DFT results

| Formula | System | Method | Remark | Ionisation energy [eV] |
|---|---|---|---|---|
| NaSbSeTe | sheet, +1.2% uniaxial strain along a shortest lattice vector | rev-vdW-DF2 | - | 5.07 |
| ZrSeS | two-dimensional crystal | GGA-PBE | - | 5.97 |
| SnSc2Te4 | sheet | HSE03 | - | 5.47 |
| ordered SnSe$_{1.5}$S$_{0.5}$ | two-dimensional crystal | LAK | - | 6.53 |
| molybdenum disulfide (MoS$_{2}$) | two-dimensional crystal | GGA-PBEsol | - | 5.97 |
| MoSSe | two-dimensional crystal | LDA | - | 5.82 |
| ZnI2 | sheet | r2SCAN+rVV10 | - | 6.35 |
| Bi4S3Te3 | sheet | LDA | doubtful | 5.56 |
| GeSb$_{2}$SeTe$_{3}$ | two-dimensional crystal | GGA-PBE | doubtful: the k-points may have missed a band edge, or a crossing of bands | 4.94 |
| PtZrTiS$_{6}$ | two-dimensional crystal | HSE03 | - | 6.55 |
| GeScSbTe$_{4}$ | two-dimensional crystal | HSE | doubtful | 6.08 |
| WSSe | two-dimensional crystal | GGA-PBEsol | doubtful | 5.10 |
| hafnium diselenide (HfSe$_{2}$) | two-dimensional crystal, biaxially strained in plane by +1% | BLYP | - | 6.14 |
| InCr$_{2}$FeO$_{4}$Cl$_{4}$ | two-dimensional crystal | r2SCAN+rVV10 | not the ground state; doubtful | 6.51 |
| WSeTe | two-dimensional crystal, uniaxially strained in-plane by +2%, normal to a shortest lattice vector | HSE | - | 5.16 |
| SiGeS$_{2}$Se$_{2}$ | two-dimensional crystal | revPBE | - | 5.84 |
| WMoS$_{3}$Se | two-dimensional crystal | rev-vdW-DF2 | doubtful | 6.03 |
| Ge2SSe | sheet, +4% uniaxial strain along a shortest lattice vector, other dimensions held | LDA | - | 4.92 |
| Ge5SiP6 | sheet, +1.2% biaxial strain in its plane | GGA-PBE | - | 5.90 |
| tungsten dioxide (WO$_{2}$) | two-dimensional crystal | PBE+U | - | 6.35 |
| germanium selenide (GeSe) | two-dimensional crystal | GGA-PBE | doubtful | 6.06 |
| GeSSe | two-dimensional crystal, biaxially strained in plane by +1% | WC | doubtful | 6.42 |
| BiSbSTe$_{2}$ | two-dimensional crystal | PBE+SOC | - | 5.13 |
| indium(III) bromide (InBr$_{3}$) | two-dimensional crystal | BLYP | - | 6.88 |